{"formula": "Na–Mo pair (neutral atoms, isolated)", "case": "lowest electronic state found, classical scattering, repulsive part of the potential, Mo projectile on a stationary Na target, lab-frame energy", "xc": "scalar-relativistic r²SCAN", "remark": "not checked against measurements", "cross-section for nuclear stopping at an energy of 517 eV [eV Å²]": 561, "cross-section for nuclear stopping at an energy of 1552 eV [eV Å²]": 932, "cross-section for nuclear stopping at an energy of 5174 eV [eV Å²]": 1540, "cross-section for nuclear stopping at an energy of 15521 eV [eV Å²]": 2160}
{"formula": "I–Ta pair (neutral atoms, isolated)", "case": "lowest electronic state found, classical scattering, repulsive part of the potential, Ta projectile on a stationary I target, lab-frame energy", "xc": "scalar-relativistic r²SCAN", "remark": "not checked against measurements", "cross-section for nuclear stopping at an energy of 243 eV [eV Å²]": 688, "cross-section for nuclear stopping at an energy of 728 eV [eV Å²]": 1320, "cross-section for nuclear stopping at an energy of 2426 eV [eV Å²]": 2480, "cross-section for nuclear stopping at an energy of 7278 eV [eV Å²]": 4180}